Simulation summary

With HSE06 on r²SCAN geometries, we obtain for a single interstitial Ru atom in a-Si$_2$N$_2$O (q = +1, E$_F$ = E$_g$/2 above the VBM, average of the lowest-energy sites of all cells) (remark: not checked against measurements; a learned potential made the glass; the guest binds to a flaw of the glass in some cells; the glass settled further in some cells) a solution energy relative to an isolated Ru atom of -2.24 eV.

Calculations on a free-standing 1.04 nm thick (100) film of RuAl (space group Pm-3m) (7 atomic layers, both faces Al-terminated, with 5.6 Cl atoms/nm² adsorbed in an ordered layer on the top face) with RPBE on rescaled r²SCAN geometries (remark: not checked against measurements) yield a [E(slab + n Cl) − E(slab) − (n/2) E(Cl$_2$)]/n without ZPE of -2.22 eV.